{"formula": "pristine (0001) facet of α-phase Al2O3", "case": "surface Al atom (bonded to 3 O, and to C of the adsorbate; 0.3 Å above the adsorbate-free surface's top heavy atom) beside intact adsorbed benzene, adsorbed at a surface density of 0.73 × 10¹⁴ per cm²", "xc": "r2SCAN ΔSCF on r2SCAN+rVV10 geometries", "core-level Al 2p3/2 binding-energy shift (relative to the substrate's own line) [eV]": -0.14, "initial-state part of the Al 2p3/2 shift (relative to the substrate's own line) [eV]": -0.32, "final-state (screening) part of the Al 2p3/2 shift (relative to the substrate's own line) [eV]": 0.18}